At the HSE06 on r2SCAN geometries level, an In atom (neighbours O at 2.09, 2.10, 2.10, 2.14 and 2.17 Å; nearest metal Zn at 3.02 Å; 4.47 Å from the defect) at an O vacancy holding one H (charge 0; as H on metal; the missing O was bonded to 1 In, 1 Ga and 1 Zn; nearest metals Ga at 1.7 Å, Zn at 1.9 Å, In at 2.5 Å, In at 3.7 Å and In at 3.9 Å) in amorphous InGaZnO_x (In/Ga/Zn molar ratio 2/1/1) (remark: not checked against measurements; a learned potential made the glass; it may ionize in a larger cell; this method's Ga and In couplings were 30 to 70% too small in two measured radicals; the isotropic part lacks core polarization; this form is never the stable one in HSE06) shows a ¹¹⁵In isotropic hyperfine coupling constant of 42.7 MHz, a ¹¹⁵In HFCC (smallest-magnitude principal component) of 40.8 MHz, an intermediate-magnitude principal value of the ¹¹⁵In hyperfine tensor of 41.0 MHz and a largest-magnitude eigenvalue of the In-115 hyperfine matrix of 46.5 MHz.
According to r2SCAN, an In atom (neighbours O at 2.09, 2.14, 2.18, 2.23 and 2.24 Å; nearest metal Zn at 2.96 Å; 5.12 Å from the defect) at an O vacancy with one H 3.5 Å away (charge 0; as H on metal; the missing O was bonded to 1 Ga and 3 Zn; the metals nearest to the vacant site are Zn at 1.6 Å, Zn at 2.0 Å, Zn at 2.0 Å, Zn at 2.2 Å and Zn at 3.2 Å) in amorphous InGaZnO_x (In/Ga/Zn molar ratio 2/1/3) (remark: not checked against measurements; a learned potential made the glass; this method's Ga and In couplings were 30 to 70% too small in two measured radicals; the isotropic part lacks core polarization; this form is never the stable one in HSE06) has a ¹¹⁵In isotropic hyperfine coupling constant of 108 MHz, a ¹¹⁵In HFCC (smallest-magnitude principal component) of 107 MHz, an intermediate-magnitude principal value of the ¹¹⁵In hyperfine tensor of 107 MHz and a largest-magnitude eigenvalue of the In-115 hyperfine matrix of 111 MHz.
At the r2SCAN level, an In atom (neighbours O at 2.13, 2.15, 2.15, 2.19 and 2.21 Å; nearest metal In at 3.29 Å; 5.07 Å from the defect) at an O vacancy holding one H (charge 0; as H on metal; the missing O was bonded to 1 In, 1 Ga and 1 Zn; nearest metals Ga at 2.0 Å, In at 2.1 Å, Zn at 2.5 Å, Zn at 3.3 Å and Zn at 3.7 Å) in amorphous InGaZnO_x (In/Ga/Zn molar ratio 5/1/6) (remark: not checked against measurements; a learned potential made the glass; it may ionize in a larger cell; this method's Ga and In couplings were 30 to 70% too small in two measured radicals; the isotropic part lacks core polarization; this form is never the stable one in HSE06) shows a ¹¹⁵In isotropic hyperfine coupling constant of 75.9 MHz, a ¹¹⁵In HFCC (smallest-magnitude principal component) of 74.4 MHz, an intermediate-magnitude principal value of the ¹¹⁵In hyperfine tensor of 74.5 MHz and a largest-magnitude eigenvalue of the In-115 hyperfine matrix of 78.7 MHz.
At the LAK on r2SCAN geometries level, an In atom (neighbours O at 2.00, 2.05, 2.07 and 2.08 Å; nearest metal Ga at 3.17 Å; 2.9 Å from the defect) at an O vacancy holding one H (charge 0; as H on metal; the missing O was bonded to 2 In and 1 Zn; nearest metals Zn at 1.9 Å, In at 1.9 Å, In at 2.9 Å, In at 2.9 Å and Ga at 3.2 Å) in amorphous InGaZnO_x (In/Ga/Zn molar ratio 4/2/3) (remark: not checked against measurements; a learned potential made the glass; the isotropic part lacks core polarization; this form is never the stable one in HSE06) shows a ¹¹⁵In isotropic hyperfine coupling constant of -33.8 MHz, a ¹¹⁵In HFCC (smallest-magnitude principal component) of -32.8 MHz, an intermediate-magnitude principal value of the ¹¹⁵In hyperfine tensor of -33.1 MHz and a largest-magnitude eigenvalue of the In-115 hyperfine matrix of -35.7 MHz.
At the r2SCAN level, an In atom (neighbours O at 1.98, 2.03, 2.09 and 2.12 Å; nearest metal In at 3.22 Å; 5.45 Å from the defect) at an O vacancy (charge +1; the missing O was bonded to 2 In and 1 Zn; nearest metals In at 2.1 Å, Zn at 2.4 Å, Zn at 2.8 Å, Zn at 3.7 Å and Ga at 4.0 Å) in a-InGaZnO4 at a low density of 4.75 g/cm³ (remark: not checked against measurements; a learned potential made the glass; this method's Ga and In couplings were 30 to 70% too small in two measured radicals; the isotropic part lacks core polarization; this form is never the stable one in HSE06) shows a ¹¹⁵In isotropic hyperfine coupling constant of 17.5 MHz, a ¹¹⁵In HFCC (smallest-magnitude principal component) of 15.0 MHz, an intermediate-magnitude principal value of the ¹¹⁵In hyperfine tensor of 16.0 MHz and a largest-magnitude eigenvalue of the In-115 hyperfine matrix of 21.7 MHz.
At the HSE06 on r2SCAN geometries level, an In atom (neighbours O at 2.12, 2.13, 2.18, 2.19, 2.25 and 2.43 Å; nearest metal Ga at 3.33 Å; 4.85 Å from the defect) at an O vacancy holding one H (charge 0; as H on metal; the missing O was bonded to 3 Ga and 1 Zn; nearest metals Ga at 1.7 Å, Ga at 1.9 Å, Ga at 2.5 Å, Zn at 2.7 Å and Ga at 3.6 Å) in amorphous InGaZnO_x (In/Ga/Zn molar ratio 1/4/1) (remark: not checked against measurements; a learned potential made the glass; it may ionize in a larger cell; this method's Ga and In couplings were 30 to 70% too small in two measured radicals; the isotropic part lacks core polarization; this form is never the stable one in HSE06) shows a ¹¹⁵In isotropic hyperfine coupling constant of 212 MHz, a ¹¹⁵In HFCC (smallest-magnitude principal component) of 208 MHz, an intermediate-magnitude principal value of the ¹¹⁵In hyperfine tensor of 208 MHz and a largest-magnitude eigenvalue of the In-115 hyperfine matrix of 221 MHz.
At the LAK on r2SCAN geometries level, an In atom (neighbours O at 2.11, 2.16, 2.17, 2.17, 2.22 and 2.35 Å; nearest metal Zn at 2.95 Å; 3.39 Å from the defect) at an O vacancy with one H 2.4 Å away (charge 0; as H on metal; the missing O was bonded to 3 In and 1 Ga; the metals nearest to the vacant site are Ga at 1.6 Å, In at 2.3 Å, In at 2.5 Å, In at 3.6 Å and Ga at 3.8 Å) in amorphous InGaZnO_x (In/Ga/Zn molar ratio 3/1/1) (remark: not checked against measurements; a learned potential made the glass; it may ionize in a larger cell; the isotropic part lacks core polarization; this form is never the stable one in HSE06) shows a ¹¹⁵In isotropic hyperfine coupling constant of 86.0 MHz, a ¹¹⁵In HFCC (smallest-magnitude principal component) of 81.0 MHz, an intermediate-magnitude principal value of the ¹¹⁵In hyperfine tensor of 82.0 MHz and a largest-magnitude eigenvalue of the In-115 hyperfine matrix of 96.0 MHz.
According to r2SCAN, an In atom (neighbours O at 2.07, 2.15, 2.22 and 2.23 Å; nearest metal Zn at 3.12 Å; 2.8 Å from the defect) with the most spin in its sphere at an O vacancy holding one H (charge 0; as H on metal; the missing O was bonded to 3 In; nearest metals In at 2.0 Å, In at 2.3 Å, Zn at 2.8 Å, In at 2.8 Å and Zn at 3.2 Å) in amorphous In-Zn oxide (In:Zn = 1:1) (remark: not checked against measurements; a learned potential made the glass; it may ionize in a larger cell; this method's Ga and In couplings were 30 to 70% too small in two measured radicals; the isotropic part lacks core polarization; this form is never the stable one in HSE06) has a ¹¹⁵In isotropic hyperfine coupling constant of 2890 MHz, a ¹¹⁵In HFCC (smallest-magnitude principal component) of 2829 MHz, an intermediate-magnitude principal value of the ¹¹⁵In hyperfine tensor of 2836 MHz and a largest-magnitude eigenvalue of the In-115 hyperfine matrix of 3007 MHz.
At the HSE06 on r2SCAN geometries level, an In atom (neighbours O at 2.10, 2.14, 2.16, 2.43 and 2.44 Å; nearest metal Ga at 2.90 Å; 3.36 Å from the defect) with the most spin in its sphere at an O vacancy holding one H (charge 0; as H on metal; the missing O was bonded to 1 In and 2 Ga; nearest metals Ga at 1.7 Å, Ga at 1.9 Å, Ga at 3.0 Å, Ga at 3.2 Å and In at 3.3 Å) in amorphous ternary oxide containing indium and gallium in a mole ratio of 1 to 2 (remark: not checked against measurements; a learned potential made the glass; it may ionize in a larger cell; this method's Ga and In couplings were 30 to 70% too small in two measured radicals; the isotropic part lacks core polarization; this form is never the stable one in HSE06) shows a ¹¹⁵In isotropic hyperfine coupling constant of 2974 MHz, a ¹¹⁵In HFCC (smallest-magnitude principal component) of 2912 MHz, an intermediate-magnitude principal value of the ¹¹⁵In hyperfine tensor of 2918 MHz and a largest-magnitude eigenvalue of the In-115 hyperfine matrix of 3090 MHz.
According to r2SCAN, an In atom (neighbours O at 2.07, 2.15, 2.18, 2.22, 2.23 and 2.33 Å; nearest metal Zn at 2.99 Å; 4.77 Å from the defect) at an O vacancy holding one H (charge 0; as H on metal; the missing O was bonded to 2 In and 2 Zn; nearest metals In at 2.0 Å, Zn at 2.1 Å, In at 2.2 Å, Zn at 2.2 Å and Zn at 3.5 Å) in amorphous InGaZnO_x (In/Ga/Zn molar ratio 1/1/2) (remark: not checked against measurements; a learned potential made the glass; this method's Ga and In couplings were 30 to 70% too small in two measured radicals; the isotropic part lacks core polarization; this form is never the stable one in HSE06) has a ¹¹⁵In isotropic hyperfine coupling constant of 71.5 MHz, a ¹¹⁵In HFCC (smallest-magnitude principal component) of 70.9 MHz, an intermediate-magnitude principal value of the ¹¹⁵In hyperfine tensor of 71.3 MHz and a largest-magnitude eigenvalue of the In-115 hyperfine matrix of 72.4 MHz.
According to LAK on r2SCAN geometries, an In atom (neighbours O at 2.02, 2.07, 2.10, 2.29 and 2.37 Å; nearest metal Zn at 2.78 Å; 2.72 Å from the defect) at an O vacancy with one H 3.6 Å away (charge 0; as H on metal; the missing O was bonded to 3 In; the metals nearest to the vacant site are In at 2.0 Å, In at 2.0 Å, In at 2.7 Å, In at 3.4 Å and In at 3.5 Å) in amorphous ternary oxide containing indium and zinc in a mole ratio of 2 to 1 (remark: not checked against measurements; a learned potential made the glass; it may ionize in a larger cell; the isotropic part lacks core polarization; this form is never the stable one in HSE06) has a ¹¹⁵In isotropic hyperfine coupling constant of -75.4 MHz, a ¹¹⁵In HFCC (smallest-magnitude principal component) of -62.0 MHz, an intermediate-magnitude principal value of the ¹¹⁵In hyperfine tensor of -81.9 MHz and a largest-magnitude eigenvalue of the In-115 hyperfine matrix of -82.3 MHz.
At the LAK on r2SCAN geometries level, an In atom (neighbours O at 2.11, 2.18, 2.28, 2.31, 2.35, 2.43 and 2.58 Å; nearest metal In at 3.03 Å; 4.6 Å from the defect) at an O vacancy (charge +1; the missing O was bonded to 2 In and 1 Ga; nearest metals In at 1.8 Å, In at 2.2 Å, Ga at 2.8 Å, In at 3.2 Å and In at 3.5 Å) in amorphous In-Ga-Zn oxide (In:Ga:Zn = 10:1:1) (remark: not checked against measurements; a learned potential made the glass; it may ionize in a larger cell; the isotropic part lacks core polarization; this form is never the stable one in HSE06) shows a ¹¹⁵In isotropic hyperfine coupling constant of 54.9 MHz, a ¹¹⁵In HFCC (smallest-magnitude principal component) of 54.3 MHz, an intermediate-magnitude principal value of the ¹¹⁵In hyperfine tensor of 54.7 MHz and a largest-magnitude eigenvalue of the In-115 hyperfine matrix of 55.7 MHz.
According to LAK on r2SCAN geometries, an In atom (neighbours O at 2.05, 2.10, 2.12, 2.14 and 2.19 Å; nearest metal Ga at 3.09 Å; 3.77 Å from the defect) at an O vacancy holding one H (charge 0; as H on metal; the missing O was bonded to 1 In, 1 Ga and 2 Zn; nearest metals Zn at 1.9 Å, Ga at 1.9 Å, Zn at 2.4 Å, In at 2.4 Å and Ga at 2.6 Å) in amorphous InGaZnO_x (In/Ga/Zn molar ratio 3/2/1) (remark: not checked against measurements; a learned potential made the glass; the isotropic part lacks core polarization; this form is never the stable one in HSE06) has a ¹¹⁵In isotropic hyperfine coupling constant of 29.1 MHz, a ¹¹⁵In HFCC (smallest-magnitude principal component) of 27.0 MHz, an intermediate-magnitude principal value of the ¹¹⁵In hyperfine tensor of 27.1 MHz and a largest-magnitude eigenvalue of the In-115 hyperfine matrix of 33.2 MHz.
According to HSE06 on r2SCAN geometries, the metal with the most spin at an O vacancy holding one H (charge 0; with one electron trapped on metals) in amorphous InGaZnO_x (In/Ga/Zn molar ratio 1/3/6) (remark: not checked against measurements; a learned potential made the glass; this method's Ga and In couplings were 30 to 70% too small in two measured radicals; the isotropic part lacks core polarization; such forms are almost never the stable ones; most sites may ionize in a larger cell) has a ¹¹⁵In isotropic hyperfine interaction, mean over 4 In sites of 5868 MHz, a ¹¹⁵In isotropic hyperfine constant A_iso (lowest of the 4 sites at which that atom is In) of 4718 MHz, an isotropic hyperfine coupling constant (hfcc) of indium-115, maximum for the 4 sites in which that atom is indium of 7011 MHz and a 1σ of the ¹¹⁵In Fermi-contact hyperfine coupling across 4 sites where that is In of 989 MHz.